Within DFT (PBE), TaV4Cr [F-43m] is found to have a density of states within about 0.4 eV of the Fermi level of 0.734 states/eV per atom.

Within DFT (PBEsol), Mg2CdZnS4 [Pm] is found to have a density of 3.310 g/cm³, a mean distance to the nearest neighbour of 2.394 Å, a lattice constant a of 6.475 Å, a lattice constant b of 3.979 Å, a lattice constant c of 6.907 Å and a β of the conventional cell of 90.04 °.

BaSrHfTiO6 [Pmm2] was studied in DFT (PBEsol), where its formation energy equals -3.31 eV/atom.

Within DFT (PBE), a neutral vacancy on the P sublattice (VP) (site 2 of 2) in B4NP3 [Pmm2] (32-atom supercell) is found to have a mean outward shift of the defect site's first shell of neighbours of 0.075 Å and a largest shift of a host atom of 0.222 Å.

Within DFT (PBE), a substitutional Si impurity at the N site (SiN) (next to 1 In, 2 Sc and 3 Y) in Y2ScInN4 [I-4m2] (1 of 16 replaced) is found to have a lattice constant a of 4.879 Å, a lattice constant c of 9.571 Å, a mean distance from the doped site to its 6 nearest neighbours of 2.594 Å and a change in volume per atom of 4.760 %.

Within DFT (PBEsol), Zn4TeSe3 [P-43m] is found to have a volume of 23.7 Å³/atom.

YB2C2 [P4/mbm] was studied in DFT (PBEsol), where its formation energy equals -0.50 eV/atom.

Within DFT-LDA, a two-dimensional structure of WMoTe4 [Pmn2_1] (layer number N = 1) is found to have a density of states within about 0.2 eV of the Fermi level of 0.203 states/eV per atom.

Within HSE06 hybrid DFT, the (100) surface of SiO2 [Pna21] (12.7 Å film) is found to have a calculated band gap of 4.03 eV. In the lab, bulk SiO2 (phase not stated) shows a band gap of 9.0 eV (300 K).

A (0 1 0)-oriented surface of HfZr2N3 [Pmmn] (6.9 Å thin film) was studied in DFT (PBE), where its surface energy equals 1.38 J/m2.

InGaAl10N6P6 [P1] was studied in SevenNet-0 (machine-learned potential), where its longitudinal speed of sound in a polycrystal equals 6.621 km/s, its transverse speed of sound in a polycrystal equals 3.339 km/s and its elastic Debye temperature equals 447.2 K.

A (11-20)-oriented surface of Na2HCl [R-3m] (5.6 Å thin film) was studied in HSE06@PBE, where its calculated smallest direct gap equals 4.014 eV.

Within revPBE, TiPtSi2 [Pmn2_1] is found to have a density of states within about 0.4 eV of the Fermi level of 0.418 states/eV per atom.

Within r2SCAN meta-GGA, a (1 1 0)-oriented surface of NbP (niobium phosphide) [I4_1md] (7.0 Å thin film) is found to have a work function of 3.90 eV.

MoVS2Se2 [P-6m2] was studied in PBE+D3(BJ), where its density of states within about 0.4 eV of the Fermi level equals 0.392 states/eV per atom, its spin polarisation near the Fermi level equals -26.72 % and its largest spin moment on one atom equals 0.635 μB.

Within DFT (PBEsol), BaPbAlTaO6 [F-43m] is found to have an electron effective mass of 0.42 m_e.